First-principles data

When the GeH3 + OH abstraction channel of the gas-phase O + GeH4 reaction is calculated with PW6B95-D3(BJ)//ωB97X-D3(BJ), the reaction enthalpy at 298 K is -71.1 kJ/mol. When SiH3N(CH3)2 + HBr → SiH2BrN(CH3)2 + H2 (gas-phase protonolysis) is calculated with PBE0-D3(BJ)//ωB97X-D3(BJ), the reaction enthalpy at 298 K is -99.0 kJ/mol. We ran CCSD(T)//ωB97X-D3(BJ) on the gas-phase protolysis SiCl(CH3)3 + CH3C(O)OH → SiCl(CH3)2(OC(CH3)(O)) + CH4 and found that its reaction enthalpy at 298 K is -101.3 kJ/mol. When HfHF3 + H2 → HfH2F2 + HF (gas-phase protonolysis) is calculated with PBE0-D3(BJ)//ωB97X-D3(BJ) (remark: the same calculation in ωB97M-V missed its lab check on transition metals' reaction enthalpies), the reaction enthalpy at 298 K is 214.3 kJ/mol. When the Ta(CH2)(CH3)2Cl2 + HF abstraction channel of the gas-phase F + Ta(CH3)3Cl2 reaction is calculated with r²SCAN-D4//ωB97X-D3(BJ) (remark: the same calculation in ωB97M-V missed its lab check on transition metals' reaction enthalpies), the reaction enthalpy at 298 K is -168.0 kJ/mol. When Nb(NH2)2F3 + NH3 → Nb(NH2)3F2 + HF (gas-phase protonolysis) is calculated with PBE0-D3(BJ)//ωB97X-D3(BJ) (remark: the same calculation in ωB97M-V missed its lab check on transition metals' reaction enthalpies), the reaction enthalpy at 298 K is 83.0 kJ/mol. We ran PW6B95-D3(BJ)//ωB97X-D3(BJ) on the gas-phase ligand exchange Pt(CH3)3Cp + Si2H6 → PtH(CH3)2Cp + CH3SiH2SiH3 (remark: not checked against measurements) and found that its reaction enthalpy at 298 K is -51.7 kJ/mol. When the gas-phase reaction of Ni(CO)3 with H2S giving the oxidative-addition product NiH(SH)(CO)3 is calculated with ωB97M-V//ωB97X-D3(BJ) (remark: this method missed its lab check on transition metals' reaction enthalpies; a species has a lower, rearranged form), the reaction enthalpy at 298 K is 43.1 kJ/mol, the Gibbs energy of reaction at 100 °C and 1 bar is 94.5 kJ/mol, the Gibbs energy of reaction at 200 °C and 1 bar is 108.5 kJ/mol, the Gibbs energy of reaction at 300 °C and 1 bar is 122.3 kJ/mol and the Gibbs energy of reaction at 400 °C and 1 bar is 136.0 kJ/mol. We ran r²SCAN-D4//ωB97X-D3(BJ) on the gas-phase reaction of RhH(PF3)3 with Si2H6 giving the oxidative-addition product RhH(SiH3)2(PF3)3 (remark: the same calculation in ωB97M-V missed its lab check on transition metals' reaction enthalpies) and found that its reaction enthalpy at 298 K is -137.6 kJ/mol. When WOFI3 + HI → WOI4 + HF (gas-phase protonolysis) is calculated with CCSD(T)//ωB97X-D3(BJ) (remark: the same calculation in ωB97M-V missed its lab check on transition metals' reaction enthalpies), the reaction enthalpy at 298 K is 10.5 kJ/mol. We ran r²SCAN-D4//ωB97X-D3(BJ) on the exchange reaction GeH2Cl2(g) + BH3(g) → GeH3Cl(g) + BH2Cl(g) (remark: not checked against measurements) and found that its reaction enthalpy at 298 K is -32.3 kJ/mol. We ran CCSD(T)//ωB97X-D3(BJ) on the exchange reaction HfH2Cl2(g) + SiH4(g) → HfH3Cl(g) + SiH3Cl(g) (remark: not checked against measurements) and found that its reaction enthalpy at 298 K is 137.6 kJ/mol. When the exchange reaction Zr(C2H5)F3(g) + Zn(C2H5)2(g) → Zr(C2H5)2F2(g) + Zn(C2H5)F(g) is calculated with PBE0-D3(BJ)//ωB97X-D3(BJ) (remark: not checked against measurements), the reaction enthalpy at 298 K is 111.8 kJ/mol. We ran CCSD(T)//ωB97X-D3(BJ) on the exchange reaction HfF4(g) + BCl3(g) → HfClF3(g) + BCl2F(g) (remark: not checked against measurements) and found that its reaction enthalpy at 298 K is -38.7 kJ/mol. We ran PW6B95-D3(BJ)//ωB97X-D3(BJ) on the gas-phase ligand exchange ReCl5 + SiH2I2 → ReCl4I + SiH2ClI (remark: not checked against measurements; strong spin-orbit coupling is left out) and found that its reaction enthalpy at 298 K is -31.3 kJ/mol. We ran PW6B95-D3(BJ)//ωB97X-D3(BJ) on the gas-phase abstraction Si(CH3)3(N(CH3)2) + NH2 → Si(CH2)(CH3)2(N(CH3)2) + NH3 and found that its reaction enthalpy at 298 K is -24.3 kJ/mol. We ran PBE0-D3(BJ)//ωB97X-D3(BJ) on the abstraction reaction CoH(PF3)4 + CH3 → Co(PF3)4 + CH4 in the gas phase (remark: the same calculation in ωB97M-V missed its lab check on transition metals' reaction enthalpies) and found that its reaction enthalpy at 298 K is -153.6 kJ/mol. We ran PW6B95-D3(BJ)//ωB97X-D3(BJ) on the reaction CoCl2 + CH3CH(CH3)OH → Co(CH3CH(CH3)O)Cl + HCl in the gas phase (remark: the same calculation in ωB97M-V missed its lab check on transition metals' reaction enthalpies) and found that its reaction enthalpy at 298 K is 57.3 kJ/mol. We ran PW6B95-D3(BJ)//ωB97X-D3(BJ) on the gas-phase oxidative addition Ru(Me-amd)2(CO) + SiH2Cl2 → Ru(Me-amd)2(SiH2Cl)Cl(CO) (Me-amd: N,N'-dimethylacetamidinate) (remark: the same calculation in ωB97M-V missed its lab check on transition metals' reaction enthalpies; a species has a lower, rearranged form; the bond is only partly broken in the product) and found that its reaction enthalpy at 298 K is -44.5 kJ/mol. When the exchange reaction YCl3(g) + SiH2I2(g) → YCl2I(g) + SiH2ClI(g) is calculated with PW6B95-D3(BJ)//ωB97X-D3(BJ) (remark: not checked against measurements), the reaction enthalpy at 298 K is -4.8 kJ/mol. When the gas-phase abstraction Si(CH3)3(N(CH3)2) + NH2 → Si(CH3)3(N(CH2)(CH3)) + NH3 is calculated with ωB97M-V//ωB97X-D3(BJ), the reaction enthalpy at 298 K is -69.9 kJ/mol, the Gibbs energy of reaction at 100 °C and 1 bar is -73.0 kJ/mol, the Gibbs energy of reaction at 200 °C and 1 bar is -74.0 kJ/mol, the Gibbs energy of reaction at 300 °C and 1 bar is -75.0 kJ/mol and the Gibbs energy of reaction at 400 °C and 1 bar is -76.1 kJ/mol. We ran CCSD(T)//ωB97X-D3(BJ) on the gas-phase protolysis InCp + HCl → InCl + CpH and found that its reaction enthalpy at 298 K is -17.2 kJ/mol. We ran CCSD(T)//ωB97X-D3(BJ) on the reaction BBr3(g) + Si2Cl6(g) → BBr2SiCl3(g) + SiBrCl3(g) (remark: not checked against measurements) and found that its reaction enthalpy at 298 K is -12.7 kJ/mol. When the gas-phase reaction between Ta(CH3)3Cl2 and SiCl2 yielding the insertion product Ta(SiCl3)(CH3)3Cl is calculated with PBE0-D3(BJ)//ωB97X-D3(BJ) (remark: the same calculation in ωB97M-V missed its lab check on transition metals' reaction enthalpies), the reaction enthalpy at 298 K is -96.7 kJ/mol.